DFT results

| compound | symmetry | case | functional | formation enthalpy [eV/atom] | experiment |
|---|---|---|---|---|---|
| LiTi6C5O2 | R-3m | - | r²SCAN | -1.54 | - |
| BaPdF4 | I4/mcm | - | r2SCAN+rVV10 | -2.85 | - |
| NiO2 | Pnma | - | r2SCAN+U | -0.64 | - |
| Na3BiSe3 | R3c | - | r2SCAN+rVV10 | -1.01 | - |
| Rh4AgIn5 | R-3m | - | r²SCAN | -0.43 | - |
| ZnBeS2 | I-42d | - | HSE | -1.07 | - |
| CsCu2Se2 | I4/mmm | - | r²SCAN | -0.66 | - |
| Sr10(AsO4)6(O2) | P-3 | - | r²SCAN | -2.50 | - |
| PdPt2 | P63/mmc | - | r²SCAN | -0.01 | - |
| Zn3BeS4 | R3m | - | r²SCAN | -1.00 | - |
| ZrTiN2 | P63/mmc | - | HSE | -1.75 | - |
| LiDy4Al2TaO12 | P-1 | - | r2SCAN+rVV10 | -3.58 | - |
| Y2Mg17 | R-3m | - | r²SCAN | -0.03 | - |
| LuZnHfN3 | P63mc | - | r2SCAN+rVV10 | -1.55 | - |
| SrNiH3 | Cmcm | - | r²SCAN | -0.47 | - |
| Ti2Sb2O7 | P21 | - | r2SCAN+U | -2.40 | - |
| PbHgS2 | C2/m | - | GGA-PBEsol | -0.30 | - |
| Tl2In | P21/m | - | optB86b-vdW | 0.01 | - |
| Zn3InPSe3 | R3m | - | r2SCAN+rVV10 | -0.69 | - |
| BN | Imm2 | - | r²SCAN | -1.26 | BN (hexagonal, P63/mmc): formation enthalpy -254.4 kJ/mol (298 K) |
| BaCd2Sb2 | I41/amd | - | r²SCAN | -0.52 | - |
| Ir2Sb3 | P63/mmc | - | GGA-PBEsol | -0.14 | - |
| β-PbO2 | P42/mnm | - | r²SCAN | -0.96 | formation enthalpy -277.4 kJ/mol (plattnerite, 298.15 K) |
| RbCu3Se2 | C2 | - | r2SCAN+rVV10 | -0.51 | - |
| Ba3Ti2O7 | Fmm2 | - | r²SCAN | -3.33 | - |
| Y9Sn4S10 | Cmmm | - | r²SCAN | -1.90 | - |
| KCoO2 | R-3m | - | r2SCAN+U | -1.36 | - |
| LiAu | Fm-3m | treated as non-magnetic | HSE | -0.22 | - |
| Zn2NF | Pna21 | - | r²SCAN | -1.01 | - |
| AgHg2GaS4 | Pmn21 | - | r²SCAN | -0.42 | - |
| KW3Te3 | P63/m | - | r2SCAN+rVV10 | -0.38 | - |
| MgSn2O5 | Cmc21 | - | HSE | -1.92 | - |